Calculated properties

Compound, System, Method, Remark, Initial-state Zn 1s binding energy relative to the average for zinc in the defect-free film [eV], "ΔE_B(Zn 1s, initial state) with respect to the same site in the defect-free cell [eV]"
amorphous phase of In-Ga-Zn-O with 1:1:4 cation stoichiometry, "Zn atom (bonded to 4 O; 3.38 Å from the defect) at an O vacancy (charge +2; the missing O was bonded to 1 In, 1 Ga and 1 Zn; nearest metals In at 2.2 Å, Zn at 2.3 Å, Ga at 2.8 Å, Zn at 3.1 Å and Zn at 3.4 Å)", r2SCAN, "not checked against measurements; a learned potential made the glass; without the cell's charged background, about 0.2 eV higher per unit of positive charge; with the core hole its sign may differ", -0.15, -0.20